First-principles data

We ran HSE06 on MnPt2Pd6 (C2/m, no. 12) (remark: not the ground state) and found that its magnetic moment is 0.82 μB/atom.
We ran r²SCAN on a (100)-oriented Cu2InFeSe4 surface (I-42m, no. 121) (d_slab = 8.5 Å) and found that its magnetic moment is 0.46 μB/atom.
We ran HSE12 on a sheet of Mg2VI6 (P-31m) (2 layers) and found that its magnetic moment is 0.33 μB/atom.
We ran PBEsol on a (110)-oriented Zr2FeIn surface (P4/mmm, no. 123) (d_slab = 6.7 Å) (remark: doubtful) and found that its magnetic moment is 0.05 μB/atom.
When Y2Fe3Si (P63/mmc, no. 194) is calculated with HISS, the magnetic moment is 1.15 μB/atom.
When a (11-20)-oriented Ru2Co3Ni surface (P3m1, no. 156) (d_slab = 5.2 Å) is calculated with HSE06 (remark: doubtful: the cells may be in different spin or electronic states, so their differences needn't come from the stated change), the magnetic moment is 1.50 μB/atom.
We ran HSE06 on a (11-20)-oriented Cr4GeC2As surface (P-6m2, no. 187) (d_slab = 5.9 Å) and found that its magnetic moment is 1.34 μB/atom.
We ran r2SCAN+D3(BJ)-ATM on a (111)-oriented K2VBr6 surface (Fm-3m, no. 225) (d_slab = 17.6 Å) and found that its magnetic moment is 0.11 μB/atom.